Simulation summary

At the r2SCAN level, a Zn atom (bonded to 4 O; 3.64 Å from the defect) at an O vacancy (charge 0; the missing O was bonded to 2 In and 1 Ga; nearest metals Ga at 1.7 Å, In at 2.0 Å, In at 2.5 Å, Zn at 2.9 Å and In at 3.0 Å) in melt-quenched amorphous InGaZnO4 (quench rate 270 K/ps) (remark: not checked against measurements; a learned potential made the glass; with the core hole its sign may differ) shows an initial-state Zn 1s binding-energy shift (relative to its element's mean in the defect-free film) of 0.72 eV and an initial-state Zn 1s binding-energy shift (relative to the same atom without the defect) of 0.08 eV.